{"formula": "scandium indium oxide (ScInO3)", "sg": "P63/mmc", "xc": "r²SCAN", "electrons per atom (filled shells, O 2p)": 5.0, "band centre from the valence band top (filled shells, O 2p) [eV]": -1.88}
{"formula": "cesium lithium neptunium oxide (CsLiNpO3)", "sg": "Cmcm", "xc": "r²SCAN", "net magnetic moment [μB/atom]": 0.5}
{"formula": "Ti2SbN", "sg": "P63/mmc", "xc": "r²SCAN", "mean Bader basin volume (Ti) [Å³]": 9.8, "mean Bader basin volume (Sb) [Å³]": 26.0, "mean Bader basin volume (N) [Å³]": 12.4}
{"formula": "cerium nickel uranium oxide (CeNiUO6)", "sg": "P-31c", "xc": "HSE", "computed band gap [eV]": 3.0}